Simulation summary

We ran LC-ωPBE-D3(BJ)/SMD//B3LYP-D4 on the aqueous oxidation of the Si-Si bond of SiF3-SiH3 (a cluster model of silicon) by H2O2 with HF (3 further explicit waters, etchant at 1 mol/L, its parts already together, multistep oxidation) (remark: this method missed its lab check) and found that its Δ‡G at 25 °C (greatest increase from the reactants or any preceding local minimum) is 81.7 kJ/mol and its log10 of the pseudo-first-order Eyring rate constant per bond in s⁻¹ at 25 °C and 1 mol/L preassociated etchant is -1.5.
We ran ωB97M-V/C-PCM//B3LYP-D4 on the aqueous cleavage of the Si-O bond of Si(OSiH3)(CH3)2-OSiH3 (a cluster model of a low-k organosilicate) by two HF (3 further explicit waters, etchant at 1 mol/L, its parts already together, direct path with no adduct) (remark: this method missed its lab check) and found that its Δ‡G at 25 °C (greatest increase from the reactants or any preceding local minimum) is 88.9 kJ/mol and its log10 of the pseudo-first-order Eyring rate constant per bond in s⁻¹ at 25 °C and 1 mol/L preassociated etchant is -2.8.
We ran DLPNO-CCSD(T)/CBS//B3LYP-D4 plus ωB97M-V/SMD solvation on HF attack on the Ge–H bond of GeH₃-H in aqueous solution, with H₃O⁺ present (microsolvated by 3 additional H2O, c(preassociated etchant) = 1 mol/L, direct path without an adduct) (remark: this method missed its lab check; ωB97M-V's barriers for Ge and SiGe are far above those from measured etch rates) and found that its Δ‡G at 25 °C (greatest increase from the reactants or any preceding local minimum) is 147.5 kJ/mol and its log10 of the pseudo-first-order Eyring rate constant per bond in s⁻¹ at 25 °C and 1 mol/L preassociated etchant is -13.0.
We ran ωB97M-V/SMD//B3LYP-D4 on the aqueous cleavage of the Si-N bond of Si(OSi(OH)3)(OH)2-NHSiH3 (a cluster model of nitride with silica on it) by water (helped by NH3) (1 M etchant, 3 more waters treated explicitly, associative channel) (remark: this method missed its lab check; ωB97M-V's Si-N barriers are far below those from measured etch rates) and found that its Δ‡G at 25 °C (greatest increase from the reactants or any preceding local minimum) is 59.2 kJ/mol, its lg(k/s⁻¹) per bond from Eyring theory at 25 °C and c(etchant) = 1 mol/L is 2.4 and its log_10 of the second-order transition-state theory rate constant per bond in M⁻¹ s⁻¹ (25 °C, dilute limit) is 2.4.
When the aqueous cleavage of the Si-Ge bond of SiF3-Ge(GeH3)3 (a cluster model of SiGe) by HF2⁻ (3 further explicit waters, etchant at 1 mol/L, associative path) is calculated with LC-ωPBE-D3(BJ)/SMD//B3LYP-D4 (remark: this method missed its lab check; rough, as its top isn't a saddle; ωB97M-V's barriers for Ge and SiGe are far above those from measured etch rates), the Δ‡G at 25 °C (greatest increase from the reactants or any preceding local minimum) is 39.3 kJ/mol and the lg(k/s⁻¹) per bond from Eyring theory at 25 °C and c(etchant) = 1 mol/L is 5.9.
When Si-Si bond cleavage in SiHF₂-SiH₃ (a cluster model of silicon) by NH₂O⁻ in aqueous solution (1 M etchant, 3 more waters treated explicitly, associative channel) is calculated with PBE0-D3(BJ)/SMD//B3LYP-D4 (remark: this method missed its lab check), the Δ‡G at 25 °C (greatest increase from the reactants or any preceding local minimum) is 50.6 kJ/mol and the lg(k/s⁻¹) per bond from Eyring theory at 25 °C and c(etchant) = 1 mol/L is 3.9.
When the splitting of the Si–N linkage of Si(NH₂)F₂-N(SiH₃)₂ (a molecular model of silicon nitride) by a pair of HF molecules in aqueous media (microsolvated by 3 additional H2O, c(preassociated etchant) = 1 mol/L, competing associative path, not the lowest path found) is calculated with ωB97M-V/C-PCM//B3LYP-D4 (remark: this method missed its lab check; rough, as a constrained structure stands in for a saddle; ωB97M-V's Si-N barriers are far below those from measured etch rates), the Δ‡G at 25 °C (greatest increase from the reactants or any preceding local minimum) is 45.0 kJ/mol.
When the aqueous cleavage of the B-O bond of B(OH)F-OSi(OH)3 (a cluster model of borosilicate glass) by H3PO4 with H3O⁺ (3 further explicit waters, etchant at 1 mol/L, its parts already together, an alternative to the lowest path found, associative path) is calculated with PBE0-D3(BJ)/SMD//B3LYP-D4 (remark: this method missed its lab check), the Δ‡G at 25 °C (greatest increase from the reactants or any preceding local minimum) is 55.5 kJ/mol.
When the aqueous cleavage of the Ge-O bond of Ge(SiH3)3-OH (a cluster model of SiGe) by HF with H3O⁺ (3 further explicit waters, etchant at 1 mol/L, its parts already together, an alternative to the lowest path found, direct path with no adduct) is calculated with ωB97M-V/SMD//B3LYP-D4 (remark: this method missed its lab check; rough, as a constrained structure stands in for a saddle), the Δ‡G at 25 °C (greatest increase from the reactants or any preceding local minimum) is 32.0 kJ/mol.
When the aqueous cleavage of the Si-O bond of Si(CH3)2-O in the ring Si(CH3)2O(SiH2O)3 (a cluster model of a low-k organosilicate) by water (associative reaction in pure water with 3 more waters included explicitly, alternative to the lowest route found) is calculated with ωB97M-V/SMD//B3LYP-D4 (remark: this method missed its lab check), the Δ‡G at 25 °C (greatest increase from the reactants or any preceding local minimum) is 138.6 kJ/mol.
We ran PBE0-D3(BJ)/SMD//B3LYP-D4 on the aqueous cleavage of the Si-O bond of SiF3-OAl(OH)3⁻ (a cluster model of a silicate of Al) by water (3 further explicit waters, in pure water, an alternative to the lowest path found, associative path) (remark: this method missed its lab check; the metal has fewer neighbors than in many solids, so may react far more easily than its film; the metal may hold too few waters; forms with a further bridge, which can be much lower, were left out) and found that its Δ‡G at 25 °C (greatest increase from the reactants or any preceding local minimum) is 50.3 kJ/mol.
When the aqueous oxidation of the Si-Sb bond of Si(OH)3-SbH2 (a cluster model of antimony-doped silicon) by peracetic acid (3 further explicit waters, etchant at 1 mol/L, a third alternative to the lowest path found, multistep oxidation) is calculated with PBE0-D3(BJ)/SMD//B3LYP-D4 (remark: this method missed its lab check; rough, as a constrained structure stands in for a saddle), the Δ‡G at 25 °C (greatest increase from the reactants or any preceding local minimum) is 68.3 kJ/mol.
When the Si-N cleavage reaction in silicon nitride wet etching by aqueous H₂F₃⁻ (model cluster Si(NH₂)F₂-NHSiH₃) (1 M etchant, 3 more waters treated explicitly, associative channel) is calculated with PBE0-D3(BJ)/SMD//B3LYP-D4 (remark: this method missed its lab check; another path, with a much lower barrier, may be taken instead; ωB97M-V's Si-N barriers are far below those from measured etch rates), the Δ‡G at 25 °C (greatest increase from the reactants or any preceding local minimum) is 36.4 kJ/mol and the lg(k/s⁻¹) per bond from Eyring theory at 25 °C and c(etchant) = 1 mol/L is 6.4.
When neutral Si–N hydrolysis of SiF₃-N(SiH₃)₂ (Si3N4 cluster model) in water (etchant at 1 mol/L, no additional explicit waters, associative path other than the lowest found) is calculated with PBE0-D3(BJ)/SMD//B3LYP-D4 (remark: this method missed its lab check; ωB97M-V's Si-N barriers are far below those from measured etch rates), the Δ‡G at 25 °C (greatest increase from the reactants or any preceding local minimum) is 107.6 kJ/mol.
We ran r2SCAN-D4/SMD//B3LYP-D4 on the aqueous cleavage of the Ge-Si bond of Ge(OH)2-Si on an edge of a ten-atom cage cut from silicon and capped with H, as on a (100) face, with Si elsewhere (a cluster model of SiGe) by HF (1 M etchant, 3 more waters treated explicitly, associative channel) (remark: this method missed its lab check; ωB97M-V's barriers for Ge and SiGe are far above those from measured etch rates) and found that its Δ‡G at 25 °C (greatest increase from the reactants or any preceding local minimum) is 120.8 kJ/mol and its lg(k/s⁻¹) per bond from Eyring theory at 25 °C and c(etchant) = 1 mol/L is -8.4.
When the aqueous cleavage of the Si-Si bond of SiH(SiH3)F-SiH3 (a cluster model of silicon) by OH⁻ with N(CH3)4⁺ (3 further explicit waters, etchant at 1 mol/L, its parts already together, associative path) is calculated with ωB97M-V/SMD//B3LYP-D4 (remark: this method missed its lab check), the Δ‡G at 25 °C (greatest increase from the reactants or any preceding local minimum) is 30.7 kJ/mol and the log10 of the pseudo-first-order Eyring rate constant per bond in s⁻¹ at 25 °C and 1 mol/L preassociated etchant is 7.4.
When the aqueous cleavage of the Si-O bond of Si(OSiH3)(OH)2-OSiH3 (a cluster model of SiO2) by OH⁻ (1 further explicit water, etchant at 1 mol/L, associative path) is calculated with PBE0-D3(BJ)/SMD//B3LYP-D4 (remark: this method missed its lab check; with so few waters the barrier may be far off), the Δ‡G at 25 °C (greatest increase from the reactants or any preceding local minimum) is 57.3 kJ/mol and the lg(k/s⁻¹) per bond from Eyring theory at 25 °C and c(etchant) = 1 mol/L is 2.7.
We ran LC-ωPBE-D3(BJ)/SMD//B3LYP-D4 on the aqueous cleavage of the Si-N bond of Si(OH)3-NHSiF3 (a cluster model of silicon nitride) by OH⁻ (3 further explicit waters, etchant at 1 mol/L, associative path) (remark: this method missed its lab check; ωB97M-V's Si-N barriers are far below those from measured etch rates) and found that its Δ‡G at 25 °C (greatest increase from the reactants or any preceding local minimum) is 65.1 kJ/mol and its lg(k/s⁻¹) per bond from Eyring theory at 25 °C and c(etchant) = 1 mol/L is 1.4.